DFT results

r2SCAN+rVV10 run on Be4CdTe5 (I-4), temperature: 300 finished: lattice thermal conductivity in its best direction at 300 K by the Boltzmann equation in r2SCAN = 11.98 W/(m K), mean lattice thermal conductivity with one isotope of each element at 300 K by the Boltzmann equation in r2SCAN = 12.68 W/(m K), share of the heat-carrying phonons' scattering that is by four-phonon collisions at 300 K by the Boltzmann equation in r2SCAN = 7.4 %, free path beyond which half of the heat is carried at 300 K by the Boltzmann equation in r2SCAN = 193.5 nm, lattice thermal conductivity along a at 300 K by the Boltzmann equation in r2SCAN = 11.98 W/(m K), lattice thermal conductivity along b at 300 K by the Boltzmann equation in r2SCAN = 11.98 W/(m K)